compound, space group, case, method, remark, isotropic ⁶⁹Ga hyperfine coupling a [MHz], axial ⁶⁹Ga hyperfine coupling b (A∥ = a + 2b) [MHz]
monoclinic Ga2O3, -, "nitrogen incorporated on the oxygen sublattice next to lithium at an interstitial site, charge +1, spin 1/2, on the O site with 3 Ga at a mean 1.87 Å, about C1 symmetry, nucleus: Ga with 5 O at 1.94 to 2.13 Å and 1 N at 1.95 Å, 1.95 Å from the atom with the most spin", r2SCAN on HSE06 geometries, the isotropic part lacks core polarization; in a test radical the isotropic part was over 25% off the all-electron value, -123, 2.17
wurtzite GaN, P63mc, "beryllium incorporated on the gallium sublattice next to manganese incorporated on the gallium sublattice, charge +1, spin 1, about Cs symmetry, nucleus: Ga with 4 N at 1.93 to 2.02 Å, 3.2 Å from the atom with the most spin, mean of 2 alike", DD-PBE0 on HSE06 geometries, the isotropic part lacks core polarization, 26.2, 1.76
zinc-blende GaAs, F-43m, "boron incorporated on the gallium sublattice next to a gallium-on-arsenic antisite, charge +1, spin 1/2, about Cs symmetry, nucleus: Ga with 3 As at 2.44 to 2.47 Å and 1 Ga at 2.57 Å, 2.57 Å from the atom with the most spin, mean of 2 alike", r2SCAN on HSE06 geometries, probably depends on the cell's size; the isotropic part lacks core polarization; in a test radical the isotropic part was over 25% off the all-electron value, 235, 40.5
cubic GaP, -, "oxygen incorporated on the phosphorus sublattice next to silicon incorporated on the gallium sublattice, charge +1, spin 1/2, about Cs symmetry, nucleus: Ga with 4 P at 2.36 to 2.38 Å, 3.8 Å from the atom with the most spin, mean of 2 alike", DD-PBE0 on HSE06 geometries, this charge is never the stable one; the isotropic part lacks core polarization, 49.4, 2.88